First-principles data

Compound	Space group	System	Functional	Remark	Change in the work of rigid separation from the pure host value, per silicon atom [eV]	Peak cohesive stress in unrelaxed cleavage, approximated by the stress at r2SCAN's peak-stress opening [GPa]	Relative change in cohesive strength vs. the pure crystal (estimated at the r2SCAN peak-stress separation) [%]
Mo	Im-3m	cleavage through a sheet of Si on Mo sites in the (100) plane, 2.52 Si per nm² or 1 per 4 primitive cells of the plane, neutral cell, cut between atomic planes 1.58 Å apart	PBEsol on rescaled r2SCAN geometries	not checked against measurements; may be of another magnetic state	-1.43	41.0	-2.9
TiN	Fm3̄m	cleavage along a (100) plane doped with Si at Ti sites, Si at 2.79 atoms per nm² = 1 per 4 primitive cells of the plane, no net charge, fracture between atomic planes spaced 2.12 Å, Ti+N-terminated on both sides	PBEsol on rescaled r2SCAN geometries	not checked against measurements	-0.06	34.4	2.6
TaN	P6̄m2	cleavage along a (101̄0) plane doped with Si at N sites, WC-type lattice, Si density 2.95 nm⁻² or 1 in 4 primitive plane cells, charge-neutral cell, cut between atomic layers 1.70 Å apart, exposing N on one side and Ta on the other	RPBE on rescaled r2SCAN geometries	not checked against measurements; may be of another magnetic state; the guest affects this cut only indirectly	-1.38	47.6	-13.9